First-principles data

DFT (LDA) run on (Ca, Mo) co-doped monoclinic ZrO2 (P21/c) with 6.25% Ca and 6.25% Mo on the cation sites, 0 GPa, Zr28Ca2Mo2O64 quasirandom supercell, single configuration finished: mean static dielectric constant at fixed strain = 21.1, lowest eigenvalue of the clamped static dielectric tensor = 17.0, intermediate principal component of the static permittivity tensor (clamped) = 22.3, largest eigenvalue of the static dielectric tensor at fixed strain = 23.9
r2SCAN+rVV10 run on •N≡Ga3 center near the SiO2 interface with polar Al0.25Ga0.75N surfaces, 1.0 Å into the Al0.25Ga0.75N from interface 2, the N face, (000-1), of Al0.25Ga0.75N against SiO2, total charge 0, reaction: N-H + H′2 → N-H′ + HH′ (remark: one path at one site in one model; not checked against measurements) finished: energy of the initial state with respect to a lone neutral passivated site and a free H2 molecule = -0.12 eV, energy of the activated complex (ref. charge-neutral passivated site alone and free H2) = 3.27 eV, E_final − [E(isolated neutral passivated site) + E(H2, gas)] = -0.12 eV
r2SCAN+rVV10 run on short-circuited Pt(001)/BaTiO3(001)/Pt(001) capacitor with a tetragonal P4mm film, 17 cation planes thick, ending in BaO, fcc Pt strained to fit the film, abrupt single-domain model, with Pb in place of all the outermost cations at its top interface, at the bottom electrode (remark: this method missed its lab check; includes any change in the interface's bonding) finished: electron barrier with polarization pointing away from the electrode minus that with it pointing toward the electrode = -0.49 eV, effective screening length of the metal–ferroelectric interface = -0.062 Å
r2SCAN molecular dynamics run on pristine (100)-oriented Si0.5Ge0.5 surface with p(2×2)-ordered asymmetric dimers, one impact of a neutral 15 eV Ar atom, incident along the normal, aimed at a point 0.1 Å from the highest atom, which is Ge, on a line that passes 0.09 Å from Ge at the top and 1.84 Å from Ge 1.7 Å below the top, slab at 0 K, depths below the host's highest atom, negative above it (remark: the slab is thin for this impact; one trajectory, not a mean) finished: depth of the projectile at t = 78.2 fs = -2.07 Å
LAK on r2SCAN geometries run on amorphous indium gallium zinc oxide with an atomic ratio of In:Ga:Zn = 5:1:3, Zn atom (bonded to 4 O; 2.75 Å from the defect) at an O vacancy (charge +2; the missing O was bonded to 2 In and 2 Zn; nearest metals In at 2.1 Å, Zn at 2.4 Å, In at 2.5 Å, Zn at 2.7 Å and Zn at 2.9 Å) (remark: such values missed their lab check; a learned potential made the glass; includes a lasting rearrangement of the glass) finished: nuclear quadrupole coupling constant C_Q of ⁶⁷Zn = 29.8 MHz
ωB97X-D3(BJ) run on vapor-phase ligand metathesis of Sn(CH3)4 with GeH4 giving SnH(CH3)3 and GeH3CH3 finished: activation entropy at 298 K and 1 bar relative to the separated reactants on the singlet surface = -138.7 J/(mol K), ZPE correction to the singlet barrier height measured from the isolated reactants = 3.5 kJ/mol
DD-r2SCAN run on hexagonal lanthanum oxide, scandium substitutional on lanthanum, net magnetization 0 μB (q = 0), 1 μB (q = -1) (remark: the host itself traps this carrier about as well) finished: acceptor ionization energy (1−/0) = 5.40 eV, acceptor level (1−/0) below Ec = 0.63 eV
hybrid DFT (HSE06) run on C-type yttrium oxide, iron substitutional on yttrium, ground-state configuration in each charge state (remark: the supercell may bias an open shell's anisotropy; not checked against measurements) finished: biaxial strain coefficient of the formation energy, (001) plane, tensile strain positive, charge state q = 0 = 112 meV/%, strain derivative of the defect formation energy for uniaxial stress along [110] (tensile strain positive), charge state 0, minimum over defect orientations = 31 meV/%, strain derivative of the defect formation energy for uniaxial stress along [110] (tensile strain positive), charge state 0, maximum over defect orientations = 59 meV/%
PBEsol at r2SCAN's lattice run on rhombohedral lanthanum aluminate [R-3c, rhombohedral], defect pair of a nitrogen substitutional on oxygen and a silicon substitutional on aluminum, charge +4, C1 symmetry, local vibrational mode: the highest of 5 found about its light atoms (remark: its lab check passed, but had no case like this) finished: vibrational frequency in the harmonic approximation = 1015 cm-1
harmonic transition-state theory on r2SCAN+rVV10//rev-vdW-DF2 run on reaction Al(CH3)2Cl* → Al(CH3)Cl* + CH3* on Al-terminated RuAl(100) precovered with 2.5 acac per nm², 1.61 nm² cell, acac: acetylacetonate (remark: the same calculation in rev-vdW-DF2 missed its lab check on clean surfaces' barriers; the saddle has no imaginary mode on a rigid slab; any barrier to entering the layer is left out; may be too fast, as any rise to the separated fragments isn't counted) finished: log10 of the unblocked reaction probability per gas-surface encounter at 300 °C (no blocking by the layer) = 0.0
DD-PBE0 run on O interstitial in amorphous In-Ga-Zn-O (In:Ga:Zn = 10:1:1), at a site where it relaxes in charge state 0 to a peroxide ion, with O–In bonds of 2.17 and 2.21 Å on one O and 2.16 and 2.24 Å on the other (remark: a learned potential made the glass; not checked against measurements, and a related check on crystals missed; a single hole may be bound too weakly; one site in one model; includes a lasting rearrangement of the glass) finished: effective electron–electron correlation energy U = -1.15 eV
harmonic transition-state theory on RPBE//rev-vdW-DF2 run on Ir(CH2CHCH2)(CO)3* dissociation into Ir(CO)3* and CH2CHCH2* on Ir(111) with 5.6 preadsorbed NH per nm², slab cell with a surface area of 1.61 nm² (remark: a bond is so stretched that an adsorbate may be little more than its pieces; a ligand is bound by another atom than usual; the layer rearranges into a higher form than its reference, and a lower one may exist; an adsorbed state may be short-lived; the layer has a lower arrangement that the search missed; the barrier may be far too high, as the path may not begin at the reactant's lowest pose; the search may have missed a lower arrangement of the layer; the barrier may be far too high, as the top wasn't joined to the reactant; no saddle, as the path falls straight to the products; may be too fast, as any rise to the separated fragments isn't counted) finished: log10 k_fwd (s⁻¹) at 200 °C = 1.4, log10 k_fwd (s⁻¹) at 300 °C = 3.4, log10 k_fwd (s⁻¹) at 400 °C = 4.7
RPBE on r2SCAN geometries run on tantalum hemicarbide [P-3m1, trigonal], antimony substitutional on carbon, rich limits from the elemental reference phases or the onset of spontaneous vacancy formation, neglecting secondary compound phases (remark: not checked against measurements) finished: defect formation energy of dissolved Sb, Ta-rich chemical potentials, bulk Sb reference = 6.73 eV, defect formation energy of dissolved Sb, C-rich chemical potentials, bulk Sb reference = 8.72 eV
r2SCAN+rVV10 run on a Si dangling bond (backed by two Si and one O) near the interface of HfO2 on Si(001), 0.6 Å into the Si from interface 2, the lower (001) face of Si against HfO2, total charge 0, reaction: Si• + H2 → Si-H + H (remark: one path at one site in one model; the same calculation in HSE06 missed its lab check) finished: reaction energy referenced to isolated reactants, with the products fully separated = 1.03 eV
RPBE run on diffusion of the Ni vacancy along the coincidence interface of NiAl(110) with N-terminated wurtzite AlN(000-1), coincidence-site match of 8:11 surface cells, θ = 12.4°, AlN strain 3.7%, -2.7% (remark: the same calculation in r2SCAN missed its lab check; an idealized interface) finished: defect formation energy at the boundary minus that of the same defect in bulk NiAl = -1.17 eV
PBEsol on HSE06 geometries run on alpha-quartz germanium dioxide, defect pair of an aluminum substitutional on germanium and a fluorine substitutional on oxygen, charge -1, spin 1/2, about C1 symmetry, nucleus: F with 1 Al at 1.73 Å, part of the defect, 2.29 Å from the atom with the most spin (remark: this charge is never the stable one) finished: Voronoi spin population of the atom = 0.113 electrons